[r2SCAN+rVV10] NF3 on fluorinated cubic bixbyite Y2O3(111) with F_br at 3.1 nm⁻², coverage 0.52 per nm², intact (remark: at best metastable, as a reacted form is lower in r2SCAN+rVV10): shortest interfacial N-Y bond, adsorbate N to substrate Y = 2.97 angstrom, shortest interfacial F-Y bond, adsorbate F to substrate Y = 2.83 angstrom, maximum change in F–N bond length upon adsorption = -0.031 angstrom
[r2SCAN+rVV10 on rescaled r2SCAN geometries] trigonal Ni-Al compound Ni2Al3 (#164), interstitial I atom (I_i), another low site, I takes a site of Al and pushes that atom out, I next to 5 Ni and 6 Al, host Al displaced off the lattice sites, 0.28 Å from the nearest ideal Al site (remark: not checked against measurements; the lowest interstitial has a host atom off its site, which may take a high barrier to reach): energy above the r2SCAN ground-state configuration (I coordinated by 6 Ni and 6 Al, host Al displaced from its lattice position, ZPE not included) = 0.21 eV
[harmonic transition-state theory on RPBE//rev-vdW-DF2] the reaction Ru(CH2CHCH2)2(cod)* → Ru(CH2CHCH2)2* + cod* on Ru(0001) precovered with 7.5 CO per nm², 1.59 nm² cell, cod: 1,5-cyclooctadiene (remark: only an estimate, as no saddle converged; may be too fast, as any rise to the separated fragments isn't counted; the reactant is unbound in this method, so this means little): log10 of the rate constant of the forward reaction in s⁻¹ at 200 °C = -15.9, log10 of the rate constant of the forward reaction in s⁻¹ at 300 °C = -10.6, log10 of the rate constant of the forward reaction in s⁻¹ at 400 °C = -6.9
[r2SCAN meta-GGA] amorphous phase of In-Ga-Zn-O with 3:2:1 cation stoichiometry, O atom (bonded to 1 Ga and 2 Zn; 3.80 Å from the defect) at an O vacancy (charge 0; the missing O was bonded to 2 In and 1 Ga; nearest metals In at 1.7 Å, In at 1.9 Å, Ga at 2.6 Å, Ga at 3.1 Å and Ga at 3.4 Å) (remark: such values missed their lab check; a learned potential made the glass): ¹⁷O C_Q = 5.51 MHz, electric field gradient asymmetry parameter = 0.70